Simulation summary

chalcopyrite CuAlSe2, Se 3d photoelectron line, reference: 2H-NbSe2, in space group 194 by r2SCAN => binding energy from the valence band top 54.51 eV, binding energy shift 1.41 eV, initial state part of the shift 0.55 eV, screening part of the shift 0.86 eV
IrSbS4 [C2/m], electrons by HSE06 + SOC => highest power factor over relaxation time (300 K) 19 ×10¹⁰ W/(m K² s), highest power factor over relaxation time (600 K) 41 ×10¹⁰ W/(m K² s), highest power factor over relaxation time (900 K) 54 ×10¹⁰ W/(m K² s)
CaNb2O6 [C2/m], at 600 kelvin by r2SCAN => median speed (heat carriers along the worst direction) 2.0 km/s, median lifetime (heat carriers along the worst direction) 3.1 ps
Sr3Al2Sn2 [Immm] by HSE06 + SOC => undoped Seebeck coefficient (c, 300 K) -12 μV/K, undoped Seebeck coefficient (c, 600 K) -27 μV/K, undoped Seebeck coefficient (c, 900 K) -44 μV/K
Na2PtO2 [Immm], at 600 K by r2SCAN => lattice thermal conductivity within one 100 nm grain (a) 15 W/(m K), lattice thermal conductivity within one 100 nm grain (b) 3.8 W/(m K), lattice thermal conductivity within one 100 nm grain (c) 2.4 W/(m K)
BaCN2 [R-3c], holes by HSE06 + SOC => Seebeck coefficient at 300 K (doping 1e+18 per cm³) 694 μV/K, Seebeck coefficient at 300 K (doping 1e+19 per cm³) 497 μV/K, Seebeck coefficient at 300 K (doping 1e+20 per cm³) 305 μV/K, Seebeck coefficient at 300 K (doping 1e+21 per cm³) 129 μV/K
Ca3HfZr2N6 [C2/m], mobile holes (h⁺) by r2SCAN + SOC (remark: The undoped crystal's own electrons and holes change the coefficient by 10 μV/K or more up to 10¹⁸ per cm³ at 900 K, and the second set's often at heavier doping and lower temperature too. Those values hang on the gap, and on giving electrons and holes the same relaxation time. r2SCAN usually makes a gap too narrow. HSE06 gives these bands a gap of 1.38 eV) => Seebeck coefficient at 900 K (doping 1e+18 per cm³) 224 μV/K, Seebeck coefficient at 900 K (doping 1e+19 per cm³) 430 μV/K, Seebeck coefficient at 900 K (doping 1e+20 per cm³) 251 μV/K, Seebeck coefficient at 900 K (doping 1e+21 per cm³) 117 μV/K
γ-MnO2 [C2/m], at 300 kelvin by r2SCAN+U => frequency below which heat is carried (50%) 124 cm-1, frequency below which heat is carried (90%) 281 cm-1